Calculated properties

At the r2SCAN + SOC level, GaNaP₂Se₆ in P3̄1c, trigonal shows a spin-orbit-induced spin splitting in the valence band of 0.00 meV, a VB spin-splitting coefficient α of 0.00 eV Å, a conduction-electron spin splitting of 0.00 meV and a CB spin-splitting coefficient α of 0.00 eV Å.
According to r2SCAN + SOC, HgCu₂K₂Cl₆ in C2/m, monoclinic has a spin-orbit-induced spin splitting in the valence band of 0.00 meV, a VB spin-splitting coefficient α of 0.00 eV Å, a conduction-electron spin splitting of 0.00 meV and a CB spin-splitting coefficient α of 0.00 eV Å.
According to r2SCAN+rVV10, CsAtF in I4/mmm, tetragonal has an energy separation ΔE to the next valence band of 0.88 eV.
At the r2SCAN+rVV10 level, C₁₀H₁₂INO₆S in P1, triclinic shows an atomic volume of 9.9 Å3/atom.
At the r2SCAN+rVV10 level, AlLa₂SrO in P4/mmm, tetragonal shows a C11 of 129 GPa, a C12 of 40.1 GPa, a C13 of 31.6 GPa, a C33 of 109 GPa, a C44 of 40.2 GPa and a C66 of 38.7 GPa.
At the r2SCAN+U level, HfPuF₇ in P2₁, monoclinic shows a saturation magnetisation μ_0M_s of 0.39 T.
According to r2SCAN, Fe₂MnTa₃ in Cmmm, orthorhombic has a Ta spin moment magnitude (with SOC) of 0.17 μ_B and a total spin magnetic moment with spin-orbit coupling of 1.97 μB per formula unit.
At the r2SCAN+U level, PuSrCl₆ in R3̄, rhombohedral shows a minimum plutonium–chlorine bond distance d_min of 2.61 Å and a minimum strontium–chlorine bond distance d_min of 2.91 Å.
At the r2SCAN+rVV10 level, C₁₆H₁₉OP in P2₁, monoclinic shows an average atomic basin volume of carbon from Bader analysis of 11.1 Å3, an average atomic basin volume of hydrogen from Bader analysis of 6.5 Å3, an average atomic basin volume of phosphorus from Bader analysis of 5.3 Å3 and an average atomic basin volume of oxygen from Bader analysis of 17.6 Å3.
According to r2SCAN, Ca2Rh3P2 in C2/m has a hyperbolic bandwidth of 0.00 eV and a mean interband ε″ (800–2500 nm) of 33.
At the r2SCAN level, Pt₅Ti in Cmmm, orthorhombic shows a C11 of 350 GPa, a C12 of 215 GPa, a C13 of 213 GPa, a C22 of 353 GPa, a C23 of 200 GPa and a C33 of 352 GPa.
At the r2SCAN+rVV10 level, PuAg₂SrCl₈ in P1̄, triclinic shows a hole effective mass along [001] of 1.5 m₀ and an effective hole mass along a direction tilted 7° from the normal to the b–c plane of 13 m₀.